DFT results

1. isolated slab with 8 metal-atom layers built from bulk ferroelectric Pca21 ZrO2 in the (101) orientation, polar axis c, in-plane lattice relaxed, with areas as cut, with 1 × (OH⁻ added on the positive face and H⁺ added on the negative face) per 37 Å² cell: r²SCAN+rVV10 (remark: not checked against measurements) mean cation–O bond length for 2-coordinate O on the positively polarized surface 2.01 angstrom, average q_Bader of O bound to 2 cations (P+ face) -1.27 e, mean cation–O bond length for 3-coordinate O on the positively polarized surface 2.18 angstrom, average q_Bader of O bound to 3 cations (P+ face) -1.33 e, average bond length of OH coordinated to 2 cations on the positively polarized surface 2.21 angstrom, average net Bader charge of 2-fold cation-coordinated OH at the positive polar surface -0.70 e
2. a free-standing (011) film of 8 cation layers cut from non-polar orthorhombic (Pbcn) HfO2, indexed on a 4.9 × 5.7 × 5.2 Å cell, bare: r²SCAN+rVV10 (remark: not checked against measurements) avg. bond length of surface O (CN = 2) 1.97 angstrom, mean Bader charge qB of μ_2-O at the surface -1.25 e, avg. bond length of surface O (CN = 3) 2.06 angstrom, mean Bader charge qB of μ_3-O at the surface -1.31 e